Computed values

Calculations on BaPt3Ge2 [C2/m] with r2SCAN yield an absorptive part of the interband relative permittivity at 0.5 eV of 81, an absorptive part of the interband relative permittivity at 0.75 eV of 52, an absorptive part of the interband relative permittivity at 1 eV of 39, an absorptive part of the interband relative permittivity at 1.25 eV of 25, an absorptive part of the interband relative permittivity at 1.5 eV of 20 and an absorptive part of the interband relative permittivity at 2 eV of 13. With r2SCAN, we obtain for MnNi5Pt2 [No. 55] an average Bader charge of Mn of 0.88 e, an average Bader charge of Ni of 0.16 e and an average Bader charge of Pt of -0.83 e. Calculations on Rb2NaAlAs2 [No. 72] with HSE06 yield a computed band gap of 1.83 eV. With HSE06, we obtain for Na2LiGaP2 [No. 72] a computed band gap of 1.71 eV. With r2SCAN, we obtain for HgZnS2 [No. 26] a 11 component of the elastic stiffness tensor in Voigt notation of 94.7 GPa, a 12 component of the elastic stiffness tensor in Voigt notation of 52.9 GPa, a 13 component of the elastic stiffness tensor in Voigt notation of 43.3 GPa, a 22 component of the elastic stiffness tensor in Voigt notation of 100 GPa, a 23 component of the elastic stiffness tensor in Voigt notation of 47.9 GPa and a 33 component of the elastic stiffness tensor in Voigt notation of 122 GPa. Calculations on Ba2SrSi2 [P4/mbm] with r2SCAN yield an atomic volume of 35.4 Å^3/atom. Calculations on ZrAgSi [No. 187] with r2SCAN yield an absorptive part of the interband relative permittivity at 3 eV of 15 and an absorptive part of the interband relative permittivity at 5 eV of 11. Calculations on Ca6Sb2PS [No. 14] with r2SCAN+rVV10 yield a Fermi-level density of states g(E_F) in the presence of SOC of 0.22 per eV per atom. With r2SCAN, we obtain for HfTiSbAs [No. 187] an unscreened Drude ħω_p of 2.16 eV, a smallest eigenvalue of the unscreened plasma frequency tensor of 1.83 eV, a lowest bulk plasmon energy of 18.29 eV, a total solar absorptance of an opaque surface of 48 %, a luminous transmittance of a 10 nm thick film of 26 % and a hyperbolic spectral bandwidth Δ(ħω) of 0.00 eV. Calculations on NiRh4ZnIn2 [No. 123] with r2SCAN yield a μ_Ni of 1.18 μ_B and a μ_Rh of 0.33 μ_B. With r2SCAN, we obtain for Ag3Zn3Ga2 [No. 12] an EFG V_zz (Ga) of -3.80 ×10²¹ V/m², an electric field gradient asymmetry η at the gallium nucleus of 0.59, an abs(C_Q) for Ga of 15.7 MHz and a highest Ga NQR frequency of 8.30 MHz. Calculations on V6Cr3Mn [No. 11] with r2SCAN yield a total magnetic moment per atom of 0.00 Bohr magnetons per atom. Calculations on erbium manganite [No. 62] with r2SCAN+U yield an effective mass of electrons along the crystallographic b axis of 0.77 m₀, an effective electron mass in the c direction of 2.9 m₀ and an effective mass of electrons along the crystallographic a axis of 3.6 m₀. With r2SCAN, we obtain for Sr2BiSbO6 [No. 14] a bismuth 6s occupation number per atom of 1.8, a band center ε_6s − E_VBM of occupied Bi states of -8.23 eV, a bismuth 6p occupation number per atom of 1.3, a band center ε_6p − E_VBM of occupied Bi states of -4.35 eV, an antimony 5s occupation number per atom of 0.7 and a band center ε_5s − E_VBM of occupied Sb states of -8.26 eV. With r2SCAN, we obtain for Ni20Ga3B6 [No. 225] an EFG V_zz (B) of 0.31 ×10²¹ V/m², an electric field gradient asymmetry η at the boron nucleus of 0.00, an abs(C_Q) for B of 0.303 MHz and a highest B NQR frequency of 0.152 MHz. Calculations on La5Ir6In11 [No. 65] with r2SCAN yield a computed band gap of 0.00 eV.